Computed values

formula & symmetry & case & method & conduction band minimum below the vacuum level [eV] & experimental value \\
\hline
gallium aluminum arsenide Ga2AlAs3 & Imm2 & (010) surface plane, 18.1 Å thick layer & HSE06@PBE & 4.0 & - \\
LiZnPS4 & I-4 & (100) surface, 8.6 Å film & PBE & 3.3 & - \\
B2NP & R3m & (11-20) surface plane, 5.8 Å thick layer & PBEsol & 4.3 & - \\
wurtzite copper(I) chloride & P6_3mc & (11-20) surface plane, 5.6 Å thick layer & PBEsol & 3.4 & - \\
hafnium tin oxide HfSnO4 & Cmmm & (100) surface plane, 13.4 Å thick layer & PBE & 6.0 & - \\
Ga5P2As3 & R3m & (11-20) surface plane, 8.0 Å thick layer & PBE & 4.0 & - \\
CdTeMoO6 & P-42_1m & atomically thin sheet, 1 layer thick & PBE & 4.8 & - \\
B2 KCl & Pm-3m & (110) surface, 10.9 Å film & HSE06@PBE & 1.1 & KCl (Fm-3m): electron affinity 0.38 eV (single crystal, additively coloured crystal with K colloids, 300-450 C, assuming metal work function 2.2 eV, electronic conductivity temperature dependence) \\